With HSE, we obtain for interstitial Ti in tetragonal SnZn2O4 in P4122, no. 91 (remark: a lower state may be missing; the guest may have taken a host atom's site; this method missed its lab check on levels) a PL FWHM (300 K, hole capture, initial charge +3) of 0.67 eV.